We ran r2SCAN+rVV10 on the reaction La-O + NH3 → La-NH2 + H-O of one molecule with one La-O bond in amorphous La2Hf2O7 network (reaction product at a typical 2.57 Å bond, attacked La 6-fold coordinated by O, leaving O bound to 4 La at 97°, 98° and 146° to the bond) (remark: a learned potential made the glass; other bonds change too; the attacked bond doesn't fully break) and found that its separation between the La under attack and the departing O is 2.87 Å, its interatomic distance from the attacked La center to the N of the reacting molecule is 2.50 Å, its r(N_mol···H_transferred) is 3.69 Å and its distance between the leaving-group oxygen and the transferring hydrogen is 1.01 Å.